First-principles data

Calculations on one CO2 molecule in amorphous SiO2 (at one cell's bottleneck, in a ring of 9 Si and 9 O atoms, centred 2.2 Å from the nearest atom of the undisturbed glass, closest contact C to O 2.49 Å, at the transition state) with r2SCAN+rVV10 (remark: a learned potential made the glass) yield a highest harmonic frequency from the guest-only partial Hessian of 2410 cm^-1, a harmonic vibrational frequency of the guest's 2nd highest mode with the glass atoms frozen of 1350 cm^-1, a 3rd highest harmonic frequency of the guest (host atoms fixed) of 630 cm^-1, an ω_harm of the guest (4th highest mode, fixed host) of 620 cm^-1, an ω_harm of the guest (5th highest mode, fixed host) of 290 cm^-1 and an ω_harm of the guest (6th highest mode, fixed host) of 210 cm^-1.

Calculations on one N2 molecule in SiOCN (amorphous, 11 at% H, model formula Si₄₀O₄₀N₁₈C₁₀H₁₄) (at rest in the lowest-energy site of one cell, centered 2.78 Å from the nearest atom of the pristine glass, shortest contact N–H 2.70 Å) with r2SCAN+rVV10 (remark: the glass is a bond-switching model; for the intact gas, which may also react with the glass) yield a highest harmonic frequency from the guest-only partial Hessian of 2490 cm^-1, a harmonic vibrational frequency of the guest's 2nd highest mode with the glass atoms frozen of 120 cm^-1, a 3rd highest harmonic frequency of the guest (host atoms fixed) of 110 cm^-1, an ω_harm of the guest (4th highest mode, fixed host) of 90 cm^-1, an ω_harm of the guest (5th highest mode, fixed host) of 60 cm^-1 and an ω_harm of the guest (6th highest mode, fixed host) of 30 cm^-1.